DFT results

At the PBEsol level, Zn4AgInY6 (space group No. 139) shows a cell volume per atom of 22.7 Å³/atom.
At the MACE-MPA-0 (machine-learned potential) level, AuNbB (space group No. 189) shows an elastic stiffness c44 of 114.8 GPa, a νH of 0.365, a longitudinal sound speed in the polycrystalline material of 5.234 km s⁻¹, a transverse sound velocity vt of the polycrystalline aggregate of 2.416 km s⁻¹ and an elastic Debye temperature θD of 341.0 K.
According to HSE06, YSAt (space group No. 11) has a theoretical minimum direct band gap of 3.939 eV.
At the HSE06 level, CoRuLaAs2 (space group No. 119) (keeping the SrRuCoAs2 lattice) shows a density of states N(E) averaged over approximately EF ± 0.2 eV of 0.309 states/eV per atom.